{"compound": "Mo2W2NbS10", "space_group": "Cm", "system": "freestanding sheet, 2 layers", "method": "rVV10", "density of states within about 0.2 eV of the Fermi energy [states/eV per atom]": 0.273}